Relaxed structures from a DFT study of Hf on Si's site at the 90° Shockley partial in Si (Fd-3m)

They can include metastable forms and reference structures, such as a clean host or a free molecule. Learned potentials proposed many of the starting structures, and made any amorphous part.

The defect in the dipole's cell (HfSi575, charge -2), relaxed in r2SCAN:
576
Lattice="18.8602 -18.9094 0.0129 21.0645 18.9094 -0.0214 0 0 15.3992" pbc="T T T"
Si 21.826 -15.347 0.015
Si 21.736 -12.989 0.013
Si 17.28 -12.211 0.011
Si 23.922 -12.158 0.016
Si 10.547 -9.874 0.009
Si 17.253 -9.847 0.011
Si 23.896 -9.815 0.016
Si 19.478 -9.059 0.014
Si 19.509 -6.701 0.018
Si 26.123 -6.691 0.018
Si 8.267 -5.879 0.006
Si 15.066 -5.904 0.008
Si 21.732 -5.905 0.021
Si 28.334 -5.922 0.043
Si 21.839 -3.551 0.023
Si 15.171 -3.54 0.011
Si 3.681 -2.753 0.012
Si 17.44 -2.765 0.014
Si 24.069 -2.754 0.023
Si 17.75 -0.419 0.021
Si 24.277 -0.402 0.044
Si 1.078 0.397 0.013
Si 19.982 0.397 0.01
Si 20.279 2.743 0.017
Si 7.344 2.793 0.002
Si 26.981 2.75 0.024
Si 13.758 2.886 0.023
Si 29.317 3.401 0.016
Si 22.522 3.548 0.019
Si 15.971 3.589 0.015
Si 29.356 5.807 0.008
Si 16.031 5.925 0.015
Si 22.633 5.905 0.012
Si 31.597 6.632 -0.014
Si 18.24 6.702 0.009
Si 24.872 6.688 0.014
Si 18.258 9.049 0.005
Si 11.647 9.063 -0.001
Si 24.903 9.053 0.003
Si 13.863 9.798 0.033
Si 20.465 9.848 -0.001
Si 27.137 9.835 0.008
Si 20.426 12.204 -0.01
Si 27.111 12.21 -0.004
Si 16.024 12.937 -0.016
Si 22.634 12.998 -0.01
Si 22.536 15.357 -0.018
Si 28.387 -3.574 0.067
Si 30.601 -2.858 0.146
Si 3.346 -0.394 0.071
Si 7.634 0.43 0.07
Si 26.484 0.438 0.114
Si 13.842 12.124 0.066
Si 13.361 0.604 0.269
Si 31.091 -0.594 0.594
Si 11.145 0.614 1.259
Si 33.297 -0.601 1.623
Si 11.728 -3.429 1.807
Si 10.587 2.866 1.764
Si 16.312 -16.151 1.921
Si 18.515 -15.349 1.933
Si 18.416 -12.992 1.933
Si 25.025 -12.956 1.926
Si 13.887 -12.262 1.928
Si 20.624 -12.2 1.936
Si 13.888 -9.87 1.925
Si 20.591 -9.844 1.937
Si 27.187 -9.816 1.916
Si 16.126 -9.069 1.938
Si 29.406 -9.093 1.935
Si 9.434 -9.041 1.935
Si 22.799 -9.041 1.942
Si 29.4 -6.772 1.948
Si 16.162 -6.695 1.944
Si 22.824 -6.691 1.945
Si 9.44 -6.638 1.926
Si 18.405 -5.914 1.945
Si 25.038 -5.905 1.942
Si 11.689 -5.827 1.868
Si 4.838 -3.528 1.94
Si 33.74 -2.887 1.907
Si 20.757 -2.753 1.95
Si 14.062 -2.708 1.915
Si 37.69 0.397 1.872
Si 16.988 2.739 1.944
Si 4.076 2.763 1.93
Si 23.609 2.753 1.95
Si 32.717 3.376 1.908
Si 19.212 3.538 1.945
Si 6.229 3.61 1.905
Si 12.724 3.724 1.928
Si 32.712 5.792 1.907
Si 19.314 5.893 1.935
Si 25.985 5.901 1.946
Si 12.744 6.032 1.937
Si 28.253 6.631 1.948
Si 14.965 6.719 1.942
Si 21.535 6.697 1.935
Si 8.345 6.77 1.868
Si 28.273 9.03 1.931
Si 21.567 9.057 1.927
Si 17.163 9.84 1.929
Si 23.789 9.852 1.926
Si 17.124 12.184 1.92
Si 23.762 12.216 1.918
Si 19.314 12.988 1.916
Si 25.985 13.016 1.919
Si 19.211 15.339 1.899
Si 21.396 16.145 1.904
Si 21.068 18.503 1.902
Si 31.6 -6.024 2.016
Si 18.514 -3.553 1.952
Si 25.121 -3.553 1.952
Si 27.334 -2.777 1.986
Si 7.063 -2.702 1.952
Si 14.544 -0.382 2.015
Si 20.988 -0.399 1.965
Si 27.555 -0.417 1.981
Si 4.479 0.416 1.993
Si 16.763 0.388 1.973
Si 23.216 0.415 1.958
Si 30.365 2.638 2.01
Si 25.889 3.539 1.964
Si 14.968 9.044 1.951
Si 31.576 -3.701 2.069
Si 6.793 -0.336 2.104
Si 29.776 0.331 2.283
Si 11.246 -0.344 3.467
Si 34.264 0.336 3.621
Si 9.475 3.684 3.698
Si 15.059 -13.014 3.847
Si 26.087 -9.065 3.849
Si 12.776 -9.033 3.842
Si 12.795 -6.636 3.824
Si 10.667 -2.649 3.754
Si 36.57 -0.416 3.754
Si 1.094 0.404 3.827
Si 33.981 2.7 3.802
Si 13.7 2.777 3.835
Si 36.204 3.529 3.818
Si 9.454 6.009 3.77
Si 31.607 6.637 3.842
Si 18.251 9.029 3.849
Si 27.155 9.873 3.845
Si 20.422 12.193 3.84
Si 27.152 12.262 3.839
Si 22.627 12.989 3.84
Si 22.523 15.346 3.829
Si 18.108 16.145 3.821
Si 19.643 -16.146 3.858
Si 21.83 -15.341 3.865
Si 21.732 -12.991 3.862
Si 17.283 -12.217 3.856
Si 23.925 -12.191 3.861
Si 10.55 -9.87 3.856
Si 17.258 -9.853 3.858
Si 23.887 -9.848 3.863
Si 19.482 -9.063 3.862
Si 19.514 -6.704 3.865
Si 26.087 -6.736 3.865
Si 28.302 -6.033 3.868
Si 15.053 -5.876 3.868
Si 21.736 -5.903 3.869
Si 8.328 -5.799 3.859
Si 28.32 -3.724 3.885
Si 34.816 -3.611 3.854
Si 15.131 -3.502 3.878
Si 21.837 -3.55 3.872
Si 8.318 -3.385 3.851
Si 3.659 -2.762 3.856
Si 17.42 -2.752 3.882
Si 24.059 -2.751 3.874
Si 3.33 -0.402 3.86
Si 24.276 -0.398 3.872
Si 13.445 0.419 3.908
Si 19.965 0.397 3.92
Si 26.491 0.388 3.872
Si 20.28 2.745 3.875
Si 26.984 2.715 3.9
Si 7.299 2.895 3.857
Si 15.923 3.532 3.865
Si 22.522 3.553 3.873
Si 29.357 5.83 3.904
Si 16.013 5.88 3.861
Si 22.637 5.913 3.863
Si 18.224 6.678 3.858
Si 24.876 6.709 3.864
Si 11.649 6.771 3.858
Si 11.642 9.091 3.866
Si 24.916 9.078 3.853
Si 13.866 9.803 3.877
Si 20.457 9.837 3.851
Si 13.849 12.126 3.901
Si 16.024 12.954 3.851
Si 30.463 -2.878 4.001
Si 17.713 -0.405 3.95
Si 29.319 3.431 3.96
Si 7.708 0.605 4.122
Si 29.9 -0.624 4.487
Si 9.913 0.606 5.125
Si 27.716 -0.603 5.583
Si 10.452 2.85 5.63
Si 11.718 -3.436 5.74
Si 33.443 -0.425 5.655
Si 37.695 0.395 5.681
Si 8.359 6.751 5.72
Si 19.223 15.344 5.746
Si 21.1 18.512 5.728
Si 16.297 -16.155 5.77
Si 18.505 -15.357 5.782
Si 18.411 -12.998 5.785
Si 25.023 -12.941 5.8
Si 13.938 -12.208 5.774
Si 20.62 -12.206 5.788
Si 20.585 -9.851 5.79
Si 13.913 -9.833 5.766
Si 27.194 -9.824 5.769
Si 16.147 -9.052 5.782
Si 22.793 -9.054 5.788
Si 29.402 -9.062 5.802
Si 9.434 -9.039 5.781
Si 16.179 -6.687 5.783
Si 22.813 -6.707 5.795
Si 29.397 -6.738 5.813
Si 9.44 -6.641 5.781
Si 31.609 -6.011 5.83
Si 18.421 -5.911 5.791
Si 25.024 -5.933 5.791
Si 11.685 -5.831 5.762
Si 18.533 -3.555 5.796
Si 25.085 -3.595 5.801
Si 4.822 -3.545 5.774
Si 27.295 -2.884 5.796
Si 20.779 -2.751 5.804
Si 33.708 -2.793 5.758
Si 7.033 -2.705 5.767
Si 14.024 -2.7 5.826
Si 21.068 -0.405 5.823
Si 4.315 0.409 5.814
Si 23.301 0.411 5.82
Si 16.972 2.737 5.799
Si 4.078 2.775 5.779
Si 23.612 2.759 5.801
Si 19.203 3.536 5.796
Si 25.877 3.545 5.802
Si 32.857 3.508 5.762
Si 6.237 3.632 5.801
Si 12.668 3.578 5.761
Si 12.71 5.925 5.77
Si 19.31 5.894 5.787
Si 25.981 5.909 5.791
Si 32.783 5.883 5.761
Si 14.933 6.667 5.781
Si 21.534 6.694 5.787
Si 28.229 6.694 5.791
Si 14.955 9 5.784
Si 21.565 9.053 5.778
Si 28.262 9.07 5.775
Si 17.156 9.806 5.772
Si 23.788 9.846 5.779
Si 17.132 12.15 5.758
Si 23.756 12.209 5.767
Si 19.314 12.985 5.762
Si 25.978 13 5.765
Si 21.409 16.149 5.754
Si 31.584 -3.686 5.868
Si 6.527 -0.371 5.88
Si 16.592 0.399 5.871
Si 30.633 2.684 5.857
Si 14.273 -0.34 5.959
Si 31.26 0.371 6.076
Si 9.818 -0.371 7.313
Si 10.417 -2.679 7.597
Si 36.725 -0.411 7.639
Si 26.792 0.364 7.597
Si 34.516 0.368 7.569
Si 9.47 3.675 7.591
Si 9.445 5.998 7.647
Si 19.636 -16.149 7.711
Si 21.826 -15.347 7.716
Si 15.07 -12.995 7.706
Si 21.736 -12.989 7.714
Si 17.291 -12.203 7.712
Si 23.922 -12.158 7.716
Si 10.554 -9.854 7.708
Si 17.261 -9.838 7.713
Si 23.897 -9.815 7.716
Si 19.486 -9.052 7.716
Si 12.787 -9.047 7.693
Si 26.105 -9.032 7.695
Si 12.818 -6.666 7.675
Si 19.519 -6.693 7.721
Si 26.125 -6.691 7.714
Si 8.267 -5.878 7.706
Si 15.071 -5.898 7.71
Si 21.745 -5.896 7.724
Si 28.338 -5.926 7.738
Si 28.39 -3.58 7.749
Si 34.826 -3.641 7.65
Si 8.192 -3.505 7.696
Si 15.174 -3.536 7.713
Si 21.86 -3.54 7.734
Si 3.682 -2.753 7.714
Si 17.444 -2.761 7.72
Si 24.097 -2.74 7.731
Si 17.757 -0.416 7.733
Si 24.469 -0.401 7.684
Si 1.075 0.397 7.721
Si 19.993 0.397 7.728
Si 20.282 2.744 7.723
Si 27.043 2.726 7.687
Si 34.016 2.708 7.689
Si 7.342 2.793 7.702
Si 13.755 2.887 7.724
Si 22.526 3.548 7.726
Si 29.338 3.492 7.699
Si 36.224 3.548 7.688
Si 15.967 3.592 7.718
Si 16.029 5.927 7.715
Si 22.634 5.906 7.715
Si 29.364 5.871 7.693
Si 11.649 6.742 7.692
Si 18.238 6.704 7.71
Si 24.874 6.688 7.719
Si 31.615 6.66 7.685
Si 11.644 9.067 7.702
Si 18.257 9.05 7.705
Si 24.904 9.054 7.707
Si 13.869 9.778 7.704
Si 27.136 9.84 7.709
Si 20.464 9.85 7.701
Si 13.856 12.097 7.709
Si 20.427 12.206 7.692
Si 27.11 12.213 7.696
Si 16.033 12.93 7.672
Si 22.634 13.001 7.692
Si 22.537 15.359 7.686
Si 18.116 16.133 7.667
Si 30.607 -2.869 7.827
Si 3.344 -0.395 7.775
Si 7.631 0.43 7.769
Si 13.354 0.605 7.972
Si 31.154 -0.611 8.227
Si 11.14 0.614 8.961
Si 33.324 -0.621 9.311
Si 11.727 -3.427 9.507
Si 10.585 2.866 9.464
Si 16.313 -16.149 9.631
Si 18.516 -15.347 9.637
Si 18.418 -12.989 9.636
Si 25.025 -12.955 9.627
Si 13.903 -12.241 9.629
Si 20.627 -12.196 9.638
Si 13.898 -9.854 9.626
Si 20.597 -9.839 9.638
Si 27.186 -9.816 9.616
Si 16.134 -9.059 9.639
Si 29.4 -9.084 9.643
Si 9.436 -9.037 9.638
Si 22.807 -9.033 9.643
Si 16.17 -6.687 9.645
Si 22.839 -6.681 9.647
Si 9.441 -6.635 9.627
Si 18.414 -5.907 9.646
Si 25.059 -5.891 9.643
Si 11.69 -5.825 9.569
Si 4.837 -3.529 9.644
Si 33.767 -2.909 9.588
Si 14.061 -2.706 9.615
Si 21.074 -0.399 9.646
Si 27.683 -0.379 9.64
Si 23.348 0.398 9.613
Si 37.689 0.398 9.604
Si 16.986 2.745 9.646
Si 23.642 2.745 9.64
Si 4.076 2.764 9.631
Si 32.752 3.425 9.603
Si 19.211 3.542 9.646
Si 25.927 3.501 9.64
Si 6.228 3.611 9.607
Si 12.721 3.725 9.628
Si 32.733 5.828 9.607
Si 19.313 5.897 9.636
Si 26.003 5.877 9.632
Si 12.743 6.033 9.637
Si 28.258 6.643 9.65
Si 14.962 6.725 9.64
Si 21.535 6.699 9.637
Si 8.344 6.77 9.569
Si 28.273 9.037 9.632
Si 14.964 9.051 9.644
Si 21.566 9.059 9.628
Si 17.162 9.84 9.628
Si 23.789 9.853 9.628
Si 17.122 12.183 9.618
Si 23.761 12.217 9.621
Si 19.312 12.989 9.616
Si 25.985 13.014 9.622
Si 19.209 15.34 9.603
Si 21.394 16.146 9.608
Si 21.068 18.504 9.618
Si 29.402 -6.758 9.652
Si 31.632 -6.11 9.664
Si 31.641 -3.819 9.672
Si 18.525 -3.547 9.654
Si 25.162 -3.536 9.661
Si 27.394 -2.751 9.687
Si 7.062 -2.703 9.654
Si 20.771 -2.746 9.651
Si 14.541 -0.381 9.715
Si 4.478 0.417 9.696
Si 16.757 0.393 9.674
Si 30.409 2.763 9.662
Si 6.793 -0.336 9.805
Si 30.009 0.467 9.886
Si 11.245 -0.345 11.168
Si 34.192 0.31 11.359
Si 9.474 3.685 11.399
Si 12.776 -9.031 11.543
Si 12.796 -6.635 11.524
Si 10.666 -2.65 11.455
Si 36.525 -0.42 11.468
Si 1.096 0.406 11.537
Si 33.959 2.685 11.512
Si 13.7 2.777 11.534
Si 36.187 3.52 11.523
Si 9.454 6.009 11.47
Si 31.608 6.641 11.544
Si 24.92 9.066 11.547
Si 20.417 12.194 11.543
Si 27.153 12.256 11.542
Si 22.624 12.989 11.542
Si 22.519 15.345 11.533
Si 18.098 16.145 11.523
Si 19.644 -16.143 11.562
Si 21.832 -15.337 11.567
Si 15.052 -13.021 11.551
Si 21.736 -12.985 11.563
Si 17.277 -12.22 11.558
Si 23.93 -12.182 11.562
Si 10.552 -9.869 11.558
Si 17.257 -9.855 11.559
Si 23.897 -9.835 11.564
Si 19.481 -9.064 11.562
Si 26.1 -9.048 11.55
Si 19.518 -6.705 11.565
Si 26.109 -6.71 11.569
Si 28.327 -5.987 11.591
Si 15.053 -5.875 11.567
Si 21.741 -5.902 11.569
Si 8.328 -5.801 11.561
Si 28.414 -3.66 11.612
Si 21.848 -3.55 11.571
Si 34.81 -3.62 11.561
Si 15.132 -3.502 11.576
Si 8.318 -3.387 11.552
Si 30.704 -2.999 11.614
Si 3.656 -2.763 11.558
Si 24.075 -2.754 11.573
Si 17.42 -2.75 11.576
Si 3.331 -0.403 11.564
Si 17.733 -0.405 11.633
Si 24.352 -0.414 11.565
Si 13.442 0.419 11.606
Si 19.994 0.395 11.588
Si 26.587 0.378 11.615
Si 20.291 2.743 11.567
Si 27.019 2.715 11.597
Si 7.299 2.895 11.558
Si 15.92 3.542 11.565
Si 22.536 3.545 11.559
Si 29.363 5.831 11.601
Si 16.008 5.893 11.564
Si 22.644 5.906 11.556
Si 18.222 6.682 11.559
Si 24.886 6.692 11.552
Si 11.648 6.771 11.558
Si 18.247 9.033 11.551
Si 11.642 9.092 11.567
Si 13.867 9.8 11.58
Si 20.454 9.838 11.552
Si 27.158 9.865 11.551
Si 13.85 12.119 11.604
Si 16.024 12.948 11.552
Si 29.34 3.438 11.657
Si 7.71 0.605 11.822
Hf 29.223 -0.927 11.896
Si 9.914 0.607 12.825
Si 10.454 2.851 13.33
Si 11.718 -3.437 13.44
Si 33.25 -0.455 13.363
Si 37.673 0.388 13.382
Si 8.359 6.751 13.42
Si 21.086 18.51 13.429
Si 16.286 -16.16 13.471
Si 18.497 -15.359 13.483
Si 18.408 -13 13.485
Si 25.024 -12.941 13.499
Si 13.916 -12.228 13.475
Si 20.619 -12.205 13.488
Si 13.903 -9.849 13.466
Si 20.587 -9.849 13.49
Si 27.194 -9.825 13.47
Si 16.138 -9.061 13.481
Si 29.399 -9.062 13.501
Si 9.433 -9.045 13.483
Si 22.796 -9.048 13.488
Si 16.174 -6.694 13.481
Si 22.82 -6.698 13.495
Si 29.404 -6.737 13.528
Si 9.44 -6.646 13.482
Si 18.415 -5.915 13.487
Si 25.035 -5.916 13.495
Si 11.684 -5.834 13.462
Si 18.529 -3.559 13.489
Si 25.119 -3.575 13.492
Si 4.823 -3.547 13.474
Si 20.772 -2.753 13.493
Si 27.321 -2.782 13.538
Si 33.701 -2.795 13.465
Si 7.033 -2.706 13.467
Si 14.023 -2.701 13.523
Si 21.066 -0.406 13.499
Si 4.321 0.41 13.514
Si 23.294 0.411 13.487
Si 30.586 2.572 13.547
Si 16.975 2.738 13.492
Si 4.08 2.775 13.479
Si 23.614 2.756 13.492
Si 19.207 3.535 13.487
Si 25.878 3.541 13.492
Si 32.803 3.46 13.466
Si 6.238 3.633 13.501
Si 12.67 3.578 13.46
Si 32.759 5.845 13.462
Si 12.712 5.924 13.468
Si 19.312 5.893 13.483
Si 25.984 5.903 13.486
Si 14.929 6.68 13.489
Si 21.537 6.69 13.48
Si 28.237 6.67 13.5
Si 14.948 9.018 13.501
Si 21.566 9.05 13.474
Si 28.266 9.053 13.482
Si 17.153 9.81 13.476
Si 23.79 9.84 13.472
Si 17.123 12.153 13.467
Si 23.757 12.204 13.464
Si 19.307 12.987 13.465
Si 25.978 12.998 13.465
Si 19.21 15.344 13.452
Si 21.398 16.148 13.456
Si 31.621 -6.041 13.558
Si 31.601 -3.735 13.605
Si 6.53 -0.371 13.58
Si 16.6 0.399 13.555
Si 27.534 -0.427 13.684
Si 14.279 -0.341 13.652
Si 30.945 0.182 13.713
Si 9.821 -0.371 15.012
Si 34.438 0.343 15.224
Si 10.418 -2.68 15.296
Si 36.671 -0.415 15.326
Si 9.471 3.675 15.29
Si 9.446 5.999 15.346
Si 19.637 -16.149 15.408
Si 15.057 -13.01 15.403
Si 12.779 -9.06 15.392
Si 26.104 -9.032 15.395
Si 12.814 -6.676 15.373
Si 34.804 -3.635 15.368
Si 8.194 -3.506 15.395
Si 33.987 2.683 15.383
Si 36.199 3.534 15.386
Si 11.652 6.739 15.388
Si 18.098 16.134 15.374
